DFT results

RuCo3Ni2 [Pmmm], (1 1 0) slab, 6.1 Å thick film
functional: r2SCAN
density of states within about 0.2 eV of the Fermi level: 0.990 states/eV per atom
spin polarisation near the Fermi level: -43.54 %
largest spin moment on one atom: 1.971 μB

InN, (11-20) slab, 5.4 Å thick film
functional: PBEsol+D3
remark: doubtful: it includes the strain energy of another functional's geometry
surface energy: 1.64 J/m²

SnSi2 [I41/amd], (1 0 1) slab, film thickness: 8.0 Å, termination: H
functional: PBEsol
distance between the film's outermost nuclei other than H: 6.942 Å
shortest distance between two atoms other than H: 2.334 Å

InGaS2 [R3m], sheet, 1 layer
functional: PBEsol+D3
formation energy: -0.59 eV per atom

ordered Hf0.6Zr0.4S2 [P-3m1], neutral V_Hf defect (site 2 of 2), 45-atom supercell, elemental reference states
functional: PBE+D3(BJ)
formation energy: 7.33 eV

ScInS3 [Cm], (010) surface, 5.7 Å film
functional: LDA
remark: doubtful: it includes the strain energy of another functional's geometry
surface energy: 0.69 J/m²

InAl2As3 [P3m1], (11-20) slab, 8.2 Å thick film
functional: WC
electron affinity: 3.94 eV

α-Ga2O3 [R-3c], neutral Li_i defect, oxygen-rich, 40 atoms/cell
functional: r2SCAN+rVV10
remark: doubtful: it includes the strain energy of another functional's geometry
formation energy: 1.16 eV

InGaAsBi [R3m], (11-20) slab, 6.6 Å thick film
functional: PBEsol
surface energy: 0.48 J/m²

Hf2CO [R-3m], (10-10) surface, 4.7 Å film
functional: PBE
density of states within about 0.2 eV of the Fermi level: 0.442 states/eV per atom

MgGeN2 [R3m]
functional: PBEsol
remark: doubtful: the gap is so narrow that the bands may be inverted
mean electron effective mass: 0.10 electron masses

KAlMo2O8 [P-3m1], (10-10) slab, 9.7 Å thick film
functional: WC
ionization potential: 6.42 eV